| formula | space group | system | method | remark | result |
|---|---|---|---|---|---|
| tetragonal SiGeO4 | I4_1md, No. 109 | (110) slab, 4.3 Å film | SevenNet-0 (machine-learned potential) | - | E_surf 0.75 J m-2 |
| hexagonal ThAl3 | P6_3/mmc, No. 194 | neutral C in an interstitial position, 24-atom cell, Th-rich | r2SCAN+SOC | doubtful: it includes the strain energy of another functional's geometry | E_f 0.85 eV |
| trigonal Ta3NbCr2N6 | P3, No. 143 | - | SevenNet-0 (machine-learned potential) | - | E_form -0.72 eV/atom |
| tetragonal MgZnO2 | P4/mmm, No. 123 | (110) slab, 6.4 Å film | revPBE | - | IP 4.33 eV |
| monoclinic AuIn2Sb2 | P2/c, No. 13 | (001) slab, 11.4 Å film | PBEsol | - | E_surf 0.48 J m-2 |
| B2 CoFe | - | (110) slab, 9.9 Å film | PBEsol | - | E_surf 2.64 J m-2 |
| hexagonal TaSSe | P6_3mc, No. 186 | neutral vacant Ta site, 24-atom cell, from the pure elements | SevenNet-0 (machine-learned potential) | doubtful: it includes the strain energy of another functional's geometry | E_f 3.58 eV |
| monoclinic Bi4SSe5 | Pm, No. 6 | atomically thin sheet, 1 layer | HSE06@PBE | doubtful | IP 6.27 eV |